With PET-OMAD-S (machine-learned potential), we obtain for CaIrGaSi in No. 160 a C44 of 29.88 GPa, a νH of 0.358, an isotropic aggregate VP of 4.152 km/s, a polycrystalline transverse sound velocity of 1.952 km/s and a θD from the mean sound velocity of 243.3 K.